AgCo (P-6m2)
functional: GGA-PBEsol
net magnetic moment μ: 0.85 μB per atom